monocation [LaCl(OH)(H2O)7]⁺ in water solution, capped square antiprismatic, singlet
functional: ωB97M-V/SMD//B3LYP-D4 with no outer waters
Wiberg bond order from La to Cl: 0.42
Wiberg bond order from La to hydroxide: 0.43
lowest Wiberg bond order from La to water: 0.17
highest Wiberg bond order from La to water: 0.25